rev-vdW-DF2//r2SCAN+rVV10 gives the etch step (*Si)2(*SiF)SiF + HF(g) → (*Si)(*SiF)SiF2 + *SiH (HF breaking the Si-Si back bond; doped with As; As in place of a subsurface Si, two bonds from the site) on Si(100)-2×1 with the dangling bond of every dimer atom saturated by one F (1.18 nm² cell) (remark: not checked against measurements; a state is metallic, and so sensitive to the k-mesh) an adsorption energy before reaction (negative if bound) of -0.38 eV.